First-principles data

formula  symmetry  method  remark  result
VRb2I5  Cm  r²SCAN+U+rVV10 shifted to the HSE06 gap  -  calculated onset above band gap 0.43 eV; onset of direct absorption at 10 per μm 2.66 eV; direct absorption at 589 nm 0.14 per μm; efficiency of an ideal solar cell 0.5 μm thick by direct absorption 13.7 %
SeIBr  Cm  r²SCAN+rVV10 shifted to the HSE06 gap  -  calculated onset above band gap 0.12 eV; onset of direct absorption at 10 per μm 2.36 eV; direct absorption at 589 nm 4.7 per μm; efficiency of an ideal solar cell 0.5 μm thick by direct absorption 27.1 %
K2MgPuS4  P2/m  r²SCAN shifted to the HSE06 gap  -  calculated onset above band gap 0.13 eV; onset of direct absorption at 10 per μm 2.89 eV; direct absorption at 589 nm 7.8 per μm; efficiency of an ideal solar cell 0.5 μm thick by direct absorption 24.6 %
KHgI3·H2O  Pna21  r²SCAN+rVV10 shifted to the HSE06 gap  -  calculated onset above band gap 0.07 eV; onset of direct absorption at 10 per μm 3.34 eV; direct absorption at 589 nm 0.00 per μm; efficiency of an ideal solar cell 0.5 μm thick by direct absorption 8.8 %
LuRuO4  P21/c  r²SCAN shifted to the HSE06 gap  -  calculated onset above band gap 0.05 eV; onset of direct absorption at 10 per μm 2.29 eV; direct absorption at 589 nm 2.9 per μm; efficiency of an ideal solar cell 0.5 μm thick by direct absorption 23.3 %
NbCs2Cl4F2  I4/mmm  r²SCAN+rVV10 shifted to the HSE06 gap  -  calculated onset above band gap 0.60 eV; onset of direct absorption at 10 per μm 3.21 eV; direct absorption at 589 nm 0.00 per μm; efficiency of an ideal solar cell 0.5 μm thick by direct absorption 0.9 %
BaYAlSe4  P21/m  r²SCAN+rVV10 shifted to the HSE06 gap  -  calculated onset above band gap 1.03 eV; onset of direct absorption at 10 per μm 3.73 eV; direct absorption at 589 nm 0.00 per μm; efficiency of an ideal solar cell 0.5 μm thick by direct absorption 2.8 %
BiBaK  P63/mmc  r²SCAN+rVV10 shifted to the HSE06 gap  -  calculated onset above band gap 0.79 eV; onset of direct absorption at 10 per μm 1.70 eV; direct absorption at 589 nm 20 per μm; efficiency of an ideal solar cell 0.5 μm thick by direct absorption 5.2 %
TmDy3Li4Te8  R-3m  r²SCAN+rVV10 shifted to the HSE06 gap  4f levels left out  calculated onset above band gap 1.26 eV; onset of direct absorption at 10 per μm 2.89 eV; direct absorption at 589 nm 0.029 per μm; efficiency of an ideal solar cell 0.5 μm thick by direct absorption 4.3 %
BiLa3Te6  Cmc21  r²SCAN shifted to the HSE06 gap + SOC  -  calculated onset above band gap 0.32 eV; onset of direct absorption at 10 per μm 1.40 eV; direct absorption at 589 nm 18 per μm; efficiency of an ideal solar cell 0.5 μm thick by direct absorption 20.6 %
GaPSe4  I-4  r²SCAN+rVV10 shifted to the HSE06 gap  -  calculated onset above band gap 0.75 eV; onset of direct absorption at 10 per μm 3.21 eV; direct absorption at 589 nm 0.00 per μm; efficiency of an ideal solar cell 0.5 μm thick by direct absorption 3.8 %
CdSiAsP  Cc  r²SCAN shifted to the HSE06 gap  -  calculated onset above band gap 0.53 eV; onset of direct absorption at 10 per μm 2.78 eV; direct absorption at 589 nm 0.23 per μm; efficiency of an ideal solar cell 0.5 μm thick by direct absorption 13.5 %
Zr4CaN6  Cmcm  r²SCAN shifted to the HSE06 gap  -  calculated onset above band gap 0.18 eV; onset of direct absorption at 10 per μm 2.38 eV; direct absorption at 589 nm 5.5 per μm; efficiency of an ideal solar cell 0.5 μm thick by direct absorption 25.6 %
RbMnPuSe3  P21/m  r²SCAN+rVV10 shifted to the HSE06 gap  -  calculated onset above band gap 0.39 eV; onset of direct absorption at 10 per μm 3.29 eV; direct absorption at 589 nm 0.00 per μm; efficiency of an ideal solar cell 0.5 μm thick by direct absorption 10.3 %
Ca3Si4P6  P21/m  r²SCAN shifted to the HSE06 gap  -  calculated onset above band gap 1.14 eV; onset of direct absorption at 10 per μm 2.76 eV; direct absorption at 589 nm 1.7 per μm; efficiency of an ideal solar cell 0.5 μm thick by direct absorption 10.0 %
Cu3LaSe3  R-3  r²SCAN shifted to the HSE06 gap  -  calculated onset above band gap 0.44 eV; onset of direct absorption at 10 per μm 2.49 eV; direct absorption at 589 nm 0.44 per μm; efficiency of an ideal solar cell 0.5 μm thick by direct absorption 15.2 %
InCs2I5  I4mm  r²SCAN+rVV10 shifted to the HSE06 gap  -  calculated onset above band gap 0.18 eV; onset of direct absorption at 10 per μm 3.18 eV; direct absorption at 589 nm 0.00 per μm; efficiency of an ideal solar cell 0.5 μm thick by direct absorption 10.9 %
PtBa5Se4  I4/mmm  r²SCAN+rVV10 shifted to the HSE06 gap  -  calculated onset above band gap 0.00 eV; onset of direct absorption at 10 per μm 2.77 eV; direct absorption at 589 nm 6.5 per μm; efficiency of an ideal solar cell 0.5 μm thick by direct absorption 25.3 %
SnTe2S6  C2/m  r²SCAN+rVV10 shifted to the HSE06 gap  -  calculated onset above band gap 0.29 eV; onset of direct absorption at 10 per μm 2.15 eV; direct absorption at 589 nm 7.5 per μm; efficiency of an ideal solar cell 0.5 μm thick by direct absorption 23.9 %
Y2CSe  R-3m  r²SCAN shifted to the HSE06 gap  -  calculated onset above band gap 0.48 eV; onset of direct absorption at 10 per μm 1.19 eV; direct absorption at 589 nm 23 per μm; efficiency of an ideal solar cell 0.5 μm thick by direct absorption 6.1 %
FeAg2SrF8  P2/m  r²SCAN+U shifted to the HSE06 gap  -  calculated onset above band gap 0.00 eV; onset of direct absorption at 10 per μm 0.88 eV; direct absorption at 589 nm 1.2 per μm
BaCuFeCmO5  P4mm  r²SCAN+U shifted to the HSE06 gap  -  calculated onset above band gap 0.63 eV; onset of direct absorption at 10 per μm 3.40 eV; direct absorption at 589 nm 0.00 per μm; efficiency of an ideal solar cell 0.5 μm thick by direct absorption 2.8 %
Magnéli phase Ti6O11  P-1  r²SCAN+U shifted to the HSE06 gap  -  calculated onset above band gap 0.11 eV; onset of direct absorption at 10 per μm 1.42 eV; direct absorption at 589 nm 16 per μm; efficiency of an ideal solar cell 0.5 μm thick by direct absorption 28.8 %
Ti2PdPtGe2  Pm  r²SCAN shifted to the HSE06 gap  -  calculated onset above band gap 0.64 eV; onset of direct absorption at 10 per μm 2.09 eV; direct absorption at 589 nm 11 per μm; efficiency of an ideal solar cell 0.5 μm thick by direct absorption 17.4 %